DFT results

When cesium lead fluoride (Cs2PbF4) [Aea2] is calculated with a learned potential, harmonic, on a structure that the potential relaxed and DFT didn't, the minimum optical mode frequency at Γ from a machine-learning force field (MLFF, imaginary modes negative) is 29 1/cm, the highest zone-centre mode wavenumber from an ML force field neglecting LO/TO splitting is 423 1/cm, the MLIP-predicted frequency of the softest cell-doubling mode (negative for an unstable mode) is 15 1/cm, the wavenumber of the largest imaginary mode from a machine-learned force field (written as negative, 0 if absent) is 0 1/cm, the MLIP maximum phonon frequency is 423 1/cm and the average vibrational frequency calculated with a machine-learned force field is 129 1/cm.

When the Na-Mg-In compound NaMgIn2 [P4/nmm] is calculated with PET-MAD, harmonic (on a structure that the potential relaxed and DFT didn't), the minimum optical mode frequency at Γ from a machine-learning force field (MLFF, imaginary modes negative) is 29 1/cm, the highest zone-centre mode wavenumber from an ML force field neglecting LO/TO splitting is 223 1/cm, the MLIP-predicted frequency of the softest cell-doubling mode (negative for an unstable mode) is 16 1/cm, the wavenumber of the largest imaginary mode from a machine-learned force field (written as negative, 0 if absent) is 0 1/cm, the MLIP maximum phonon frequency is 233 1/cm and the average vibrational frequency calculated with a machine-learned force field is 115 1/cm.